First-principles data

Within PBEsol, CdIn₂PbAs₄ (No. 121) is found to have a ΔEf of -0.06 eV/atom. Y₂Sc₃In₂N₇ (No. 160) was studied in HSE06, where its ΔEf equals -1.30 eV/atom. MoVAl₆ (No. 123) was studied in PBEsol, where its ΔEf equals -0.28 eV/atom. VMoN (P4/nmm) was studied in r²SCAN, where its ΔEf equals -0.75 eV/atom. In₂Se₅ (No. 87) was studied in PET-OMAD-S (machine-learned potential), where its ΔEf equals -0.33 eV/atom. ordered PbS₀.₇₅Se₀.₂₅ (No. 139) was studied in r²SCAN, where its ΔEf equals -0.68 eV/atom. InGa4N5 (R3m) was studied in PET-MAD-S 1.6+D3(BJ) (machine-learned potential), where its ΔEf equals -0.56 eV/atom. BaCaBiF (P4/nmm) was studied in PBEsol, where its ΔEf equals -2.00 eV/atom. Within PET-OMat-S (machine-learned potential), Mg₃Al (No. 221) is found to have a ΔEf of 0.02 eV/atom. CsLiZnSe₂ (No. 119) was studied in MACE-MPA-0+D3(BJ) (machine-learned potential), where its ΔEf equals -1.13 eV/atom. AgInAt₄ (No. 82) was studied in PET-MAD-S 1.6 (machine-learned potential), where its ΔEf equals -0.50 eV/atom. Within r²SCAN, SrBaSi (P42/mmc) is found to have a ΔEf of -0.41 eV/atom.